DFT results

According to PET-OMAD-S (machine-learned potential), Si₂GeSn (Ama2, #40) has a volume of 23.9 Å3/atom.

At the HISS level, a Zr_{Sr} center in Zn₄Y₃Sr (P4/mmm, #123) (substitution level 1/4) shows a DOS within ~0.4 eV of EF of 0.554 states/eV per atom.

At the HSE06 level, a neutral Hᵢ center in Ga₂YSb (P4/mmm, #123) (32-atom simulation cell) shows a DOS within ~0.4 eV of EF of 0.303 states/eV per atom.

At the MACE-MPA-0 (machine-learned potential) level, a neutral Ag vacancy in Ag2RhCl6 (R-3) (36-atom cell, from the pure elements) (remark: doubtful: it includes the strain energy of another functional's geometry) shows a formation energy E_f of 1.17 eV.

At the GGA-PBEsol level, Sr₆Sb₃O₂ (I4/mmm, #139) (remark: without LO-TO splitting) shows a highest optical phonon frequency at Γ of 330 1/cm.

According to PBEsol+D3, BaAs₃ (C2/m, #12) has a DOS within ~0.4 eV of EF of 0.162 states/eV per atom.

At the HSE06+D3(BJ) level, a sheet of CuAsSe2 (Pnma) (2 layers) shows a calculated minimum vertical band gap of 0.755 eV.

At the GGA-PBEsol level, InAu₄Sb₃ (Cm, #8) shows an average nearest-neighbor distance around Sb (CN = 6) of 2.884 Å and an average nearest-neighbor distance around In (CN = 6) of 2.869 Å.

According to GGA-PBEsol, a neutral Ta vacancy in Ta2V3Ni (R-3m) (24-atom cell, from the pure elements) has a formation energy E_f of 4.39 eV.

At the GGA-PBEsol level, an Ag_{Ni} center (site 3 of 3) in Ni₃Pd₂Co₃ (P3m1, #156) (x_Ag = 8.33%) shows a lattice parameter a of 2.579 Å, a cell length c of 16.46 Å, an avg. dopant–NN distance (12 neighbors) of 2.567 Å and a relative variation of the volume per atom of 1.671 %.

According to GGA-PBEsol, O substituting for B in NiB (Cmcm) (1 in 12) has a substitution energy of 0.94 eV.

At the LC-ωPBE level, a Cr_{In} center in chalcopyrite InAgSe₂ (I4̄2d, #122) (substitution level 1/8) shows a total spin magnetic moment of the cell of 3 μ_B and a largest local spin magnetic moment μ_spin of 3.355 μ_B.

According to HLE16, a (1 1 0) slab of In₂SbBi (I4̄2d, #122) (9.4 Å slab) has an IP of 5.39 eV.

At the PBEsol+D3(BJ) level, a (112̄0) slab of ZnKP (P6₃/mmc, #194) (8.1 Å slab) shows a calculated band gap of 1.56 eV.

According to r²SCAN, the (010) surface of BaSrCrO4 (P21/m) (5.8 Å film) has an EA of 2.08 eV.

At the r²SCAN level, Ag₅Au₆Ge (C2/m, #12) shows a shortest interatomic distance of 2.896 Å.

At the GGA-PBEsol level, BaCoSi (P4/nmm) shows a stiffness matrix element C13 of 13.89 GPa, a stiffness matrix element C33 of 26.04 GPa, a stiffness matrix element C44 of 6.01 GPa, a largest local spin magnetic moment μ_spin of 0.024 μ_B and a ν (Hill average) of 0.252.

At the r²SCAN level, OsRu₂P₁₂ (P1, #1) shows a volume of 15.6 Å3/atom.

According to r²SCAN+SOC, a (112̄0) slab of CuPd₂Mg₆ (P3̄m1, #164) (4.6 Å slab) (remark: doubtful: it includes the strain energy of another functional's geometry) has an E_surf of 0.84 J/m2.

At the WC level, AuSr₆Ba₂ (Fm3̄m, #225) (remark: doubtful: it includes the strain energy of another functional's geometry) shows a formation energy from the elements of -0.17 eV per atom.

At the r²SCAN level, a (0 0 1) slab of YPo (Fm3̄m, #225) (15.6 Å slab) shows a mean nearest-neighbour distance of 3.140 Å, a vertical distance between the film's topmost and bottommost nuclei of 14.04 Å and a shortest interatomic distance of 3.071 Å.

At the GGA-PBEsol level, a Bi_{Sn} center (6-fold site) in Sn₂Mn₂Cu (P2/c, #13) (substitution level 1/12) shows a substitution energy of 0.78 eV.

According to r²SCAN, a (101̄0) slab of NiAs-type NiS (8.8 Å slab) has an E_surf of 0.56 J/m2.

At the r²SCAN level, a neutral Vac_{Ge} center in SnGeSi₆ (Pmm2, #25) (pure-element reservoirs, 32-atom supercell) shows a formation energy E_f of 3.75 eV.